Crystal; Symmetry; Case; Method; Remark; Result
amorphous SiO2 with 4.1 OH per nm²; -; band of the torsion of OH bonded to Si (2 modes per cell) at the reacting site before the step O-H* + O-MoCl4* → (O)2MoCl3* + HCl (earlier: MoCl5 binds at O-H and loses Cl as HCl), 1.5 nm² cell; rev-vdW-DF2; "such values missed their lab check in r2SCAN+rVV10; one small patch, and a learned potential made the glass"; harmonic wavenumber (intensity-weighted mean) 424 cm-1
H-saturated Si(100)-2×1 (two H per dimer, one on each Si); -; band of the umbrella of CH3 bonded to Si (3 modes per cell) at the reacting site after the step Si-H* + SiMe3Cl → Si-SiMe3* + HCl, A_cell = 1.2 nm²; rev-vdW-DF2; the product may have lower forms; harmonic wavenumber (intensity-weighted mean) 1228 cm-1
wurtzite GaN; P63mc; B on Ga's site next to Zn on Ga's site, charge -1, C1 symmetry, local vibrational mode: the 3rd highest of 8; RPBE at r²SCAN's lattice; may lie within the host's longitudinal optical band; harmonic wavenumber 744 cm-1
Hf1 O4 Zr1; #7; carbon–strontium complex (C_O–Sr_Hf), polar orthorhombic phase, Hf and Zr in alternate (001) planes, charge +4, at a 3-fold site of O, C1 symmetry, local vibrational mode: the 2nd highest of 5; r2SCAN; "its lab check passed, but had no case like this; the structure changed as it relaxed"; "harmonic wavenumber 1451 cm-1; harmonic wavenumber (¹³C in place of ¹²C at the defect's C) 1411 cm-1"
hydroxylated (-111) surface of monoclinic HfO2 with 2.3 terminal OH/nm² and 2.3 bridging OH/nm²; -; band of the Hf-Cl stretch of Cl bonded to two Hf (one mode per cell) at the reacting site after the step O-H* + O-HfCl3* → (O)2HfCl2* + HCl (earlier: HfCl4 binds at O-H and loses Cl as HCl), A_cell = 1.3 nm²; rev-vdW-DF2; "such values missed their lab check in r2SCAN+rVV10; the product may have lower forms"; harmonic wavenumber 343 cm-1
β-Si3N4(0001) covered with NH2 (6.0 nm⁻²) and NH (6.0 nm⁻²); -; band of the antisymmetric N-H stretch of weakly hydrogen-bonded NH2 bonded to Si (one mode per cell) at the reacting site after the step N-H* + SiMe2(NMe2)2 → N-SiMe2(NMe2)* + HNMe2, A_cell = 1.5 nm²; r²SCAN+rVV10; "such values missed their lab check in r2SCAN+rVV10; the product may have lower forms"; "harmonic wavenumber 3613 cm-1; harmonic wavenumber with D in place of H 2663 cm-1"
zinc-blende SiGe; F-43m; interstitial C, an ordered alloy, charge 0, C2v symmetry, local vibrational mode: the 3rd highest of 3, mostly of atoms other than the defect's C; PBEsol at r²SCAN's lattice; -; harmonic wavenumber (64-site cell, one k-point) 471 cm-1
α-Al2O3; R-3c; Si on Al's site next to interstitial H, charge 0, C1 symmetry, local vibrational mode: the 2nd highest of 3, a bend or wag of H across its bond to Si; HSE06 at r²SCAN's lattice; the structure may be metastable in r2SCAN; harmonic wavenumber 1177 cm-1
4H-SiC; -; magnesium–hydrogen complex (Mg_Si–H_i), 4H polytype, charge -1, Cs symmetry, local vibrational mode: the 2nd highest of 3, a bend or wag of H across its bond to C; r2SCAN; -; "harmonic wavenumber 1259 cm-1; harmonic wavenumber (¹³C in place of ¹²C at a C 1.09 Å from the defect's H) 1254 cm-1"
monoclinic ZrO2; P21/c; vacancy of O next to interstitial H, charge -1, at a 4-fold site of O, C1 symmetry, local vibrational mode: the highest of 2; r2SCAN; the structure may be metastable in r2SCAN; "harmonic wavenumber 1447 cm-1; harmonic wavenumber (72-site cell, one k-point) 1444 cm-1; harmonic wavenumber (D in place of the defect's H) 1032 cm-1"
bromellite (BeO); -; hydrogen at an interstitial site (H_i), charge -1, C3v symmetry, local vibrational mode: the 2nd highest of 2; r2SCAN; -; "harmonic wavenumber 1686 cm-1; harmonic wavenumber (D in place of the defect's H) 1230 cm-1"